Q: What does DFT (PBEsol) give for Sn2MnO4 (tin manganese oxide) in P42/mbc (remark: not the ground state)?
A: The magnetic moment per atom is 0.4 μB per atom.

Task: estimate the M06 result for CdMg2S2Se in Cmc21.
Answer: computed band gap 4.1 eV

Task: estimate the DFT (r2SCAN) result for In3Ga3Sb2P4 in Cm (biaxially strained by -1.6% in the (001) plane).
Answer: volume per atom 25 Å³ per atom

Q: What does DFT (r2SCAN) give for TiPSe in Immm?
A: The average DOS within approximately ±0.2 eV of the Fermi level is 0.172 states/eV per atom.

Task: estimate the PET-OMat-S (machine-learned potential) result for Ag2SiSTe2 in Cmc21.
Answer: volume per atom 28 Å³ per atom

Q: What does vdW-DF give for CuBS2 in I-42d (+1% uniaxial strain along [110])?
A: The strain energy is 0.614 meV atom⁻¹ and the uniaxial stress σ (positive in tension) is 1.270 GPa.

Q: What does r2SCAN+D3(BJ)-ATM give for NaBC in P63/mmc (biaxially strained by -1.5% in the (0001) plane)?
A: The strain energy is 8.036 meV atom⁻¹ and the mean in-plane normal stress in the tension-positive convention is -9.484 GPa.

Q: What does vdW-DF-cx give for Pb3SnS4 in R-3m (+2.4% biaxial strain in the (0001) plane)?
A: The strain energy is 7.042 meV atom⁻¹ and the mean in-plane normal stress in the tension-positive convention is 1.825 GPa.